First-principles data

We ran DFT-PBEsol on the B6La(111) surface [No. 221] (4.8 Å film) and found that its EA is 3.9 eV.
When the β-NaFeO2-type MgN2Si(100) surface (10.6 Å film) is calculated with PBE0@PBE, the EA is 1.9 eV.
When a free-standing 2D crystal of BiSbSeTe2 [No. 160] (3 layers) is calculated with PBE+D3(BJ) (remark: doubtful), the EA is 4.6 eV.
When a free-standing 2D crystal of GePb3Se4 is calculated with DFT-r2SCAN (remark: doubtful), the EA is 2.9 eV.
We ran PBE+D3(BJ) on a free-standing 2D crystal of InTe [No. 194] (1 layer) and found that its EA is 3.9 eV.
When a sheet of CrPS4 [C2/m] (2 layers) is calculated with DFT (LDA), the EA is 5.3 eV.
We ran DFT-HSE06 on a free-standing 2D crystal of In4STe3 (remark: doubtful) and found that its EA is 3.5 eV.
As measured, LiNbO3 (R3c) has an electron affinity of 1.5 eV. We ran HSE06@PBE on the (0001) surface of ilmenite-type LiNbO3 [R-3] (14.2 Å film) and found that its EA is 2.0 eV.
When the PbS3Sn2(10-10) surface [No. 164] (14.5 Å film) is calculated with DFT-PBE, the EA is 4.1 eV.
We ran PBE+D3(BJ) on a free-standing 2D crystal of InS [No. 194] (2 layers) and found that its EA is 4.7 eV.
When Cs2O (R-3m) is measured, the electron affinity is 0.6 eV (approximate). When the anti-CdCl2-type Cs2O(11-20) surface (8.2 Å film) is calculated with DFT-PBEsol, the EA is 1.3 eV.
When the BaS3Se(001) surface [No. 11] (13.6 Å film) is calculated with RPBE, the EA is 3.6 eV.
We ran r²SCAN+D4 on a free-standing 2D crystal of InSe and found that its EA is 4.1 eV.
We ran PBE+D3(BJ) on a free-standing 2D crystal of Bi2Sb2Se3Te3 [No. 8] (1 layer) (remark: doubtful) and found that its EA is 4.7 eV.
Experimentally, CSi (phase not stated) has an electron affinity of 4 eV. When the CSi(10-10) surface [No. 194] (5.0 Å film) is calculated with DFT-PBE, the EA is 5.8 eV.
When the monoclinic AlGaO3(100) surface (5.8 Å film) is calculated with DFT (LDA), the EA is 3.9 eV.
We ran PW91 on the HfPtSi(110) surface [No. 216] (8.6 Å film) and found that its EA is 3.7 eV.
When the (11-20) surface of In3PAs2 [P3m1] (4.3 Å film) is calculated with DFT-PBE, the EA is 3.6 eV.
When the alpha-quartz GeO2(0001) surface (9.5 Å film) is calculated with PBE+D3(BJ), the EA is 4.3 eV.
We ran DFT-PBE on the AlO4Ta(100) surface [No. 12] (17.4 Å film) and found that its EA is 3.8 eV.
When the C3GePb4(11-20) surface [No. 156] (9.8 Å film) is calculated with PW91, the EA is 4.2 eV.
We ran DFT-PBE on the BaCuP(11-20) surface [No. 194] (4.2 Å film) and found that its EA is 1.9 eV.
We ran DFT-PBEsol on the BGaN2(11-20) surface [No. 156] (7.2 Å film) and found that its EA is 3.2 eV.
We ran DFT-PBE on the diamond-cubic Ge(111) surface [No. 227] (10.0 Å film, hydrogen-capped) and found that its EA is 4.2 eV.